DFT results

Calculations on the neutral point defect Vac_Te (next to 6 In) in In2GeSTe2 in P3m1 (24-atom cell, from the pure elements) with HSE06 (remark: doubtful: it includes the strain energy of another functional's geometry) yield an E_form of 1.01 eV. With PBEsol, we obtain for the neutral point defect Vac_Pd in Hf-Pd compound Hf2Pd in Fd-3m (24-atom cell, Pd-rich) an E_form of 2.74 eV.